TiSiO$_{4}$ (Cmmm, orthorhombic) (-1% biaxial strain in the (001) plane) was studied in rigid-ion Morse (force field), where its lowest optical-branch frequency at the BZ center (negative for an imaginary mode) equals -63.59 1/cm.
PbSiGe$_{2}$ (P$\bar{4}$m2, tetragonal) was studied in PET-OMat-S (machine-learned potential), where its lowest optical-branch frequency at the BZ center (negative for an imaginary mode) equals 51.23 1/cm.
Within SevenNet-0 (machine-learned potential), TaIrCoAl (P4mm, tetragonal) is found to have a lowest optical-branch frequency at the BZ center (negative for an imaginary mode) of 77.10 1/cm.
Al2AsP (P3m1) was studied in PBE+D3, where its lowest optical-branch frequency at the BZ center (negative for an imaginary mode) equals 87.31 1/cm.
Within DFT-PBEsol, Rb$_{2}$InGaSe$_{4}$ (I$\bar{4}$2m, tetragonal) is found to have a lowest optical-branch frequency at the BZ center (negative for an imaginary mode) of 59.64 1/cm.
HfSiSe (P4/nmm, tetragonal) (on the lattice of HfSiS) was studied in DFT-PBEsol (remark: doubtful: differences from other cells or methods may come from unequal k-meshes, smearings or other settings), where its lowest optical-branch frequency at the BZ center (negative for an imaginary mode) equals 107.7 1/cm.
Within DFT-PBE, PdCo$_{3}$ (P$\bar{6}$m2, hexagonal) is found to have a lowest optical-branch frequency at the BZ center (negative for an imaginary mode) of 84.58 1/cm.
Within EAM (force field), FePt$_{3}$Pd$_{2}$ (Pmmm, orthorhombic) is found to have a lowest optical-branch frequency at the BZ center (negative for an imaginary mode) of 28.46 1/cm.
Within SevenNet-l3i5 (machine-learned potential), Sn$_{5}$Si$_{7}$ (P3m1, trigonal) is found to have a lowest optical-branch frequency at the BZ center (negative for an imaginary mode) of 31.88 1/cm.
AlB2-type TaB$_{2}$ was studied in DFT-PBE, where its lowest optical-branch frequency at the BZ center (negative for an imaginary mode) equals 401.6 1/cm.
Ca$_{2}$CdNiO$_{6}$ (P4/mmm, tetragonal) was studied in SevenNet-l3i5 (machine-learned potential), where its lowest optical-branch frequency at the BZ center (negative for an imaginary mode) equals -205.4 1/cm.
ordered Mg$_{0.25}$Zn$_{0.75}$O (Amm2, orthorhombic) (-1.2% uniaxial strain along [010]) was studied in DFT-PBEsol, where its lowest optical-branch frequency at the BZ center (negative for an imaginary mode) equals 82.90 1/cm.
Within PET-MAD-S 1.6 (machine-learned potential), ordered Cd$_{0.5}$Zn$_{0.5}$Se (Pmc2$_{1}$, orthorhombic) is found to have a lowest optical-branch frequency at the BZ center (negative for an imaginary mode) of 39.93 1/cm.
Within PET-OMat-S (machine-learned potential), MoW$_{4}$Ge$_{3}$Si$_{7}$ (Cm, monoclinic) is found to have a lowest optical-branch frequency at the BZ center (negative for an imaginary mode) of 102.3 1/cm.
Within PET-MAD-S 1.6 (machine-learned potential), AuAsF$_{4}$ (Cmmm, orthorhombic) is found to have a lowest optical-branch frequency at the BZ center (negative for an imaginary mode) of -278.6 1/cm.
SnSi$_{2}$Ge$_{3}$ (Imm2, orthorhombic) (-3% uniaxial strain along [010]) was studied in SevenNet-l3i5 (machine-learned potential), where its lowest optical-branch frequency at the BZ center (negative for an imaginary mode) equals 74.15 1/cm.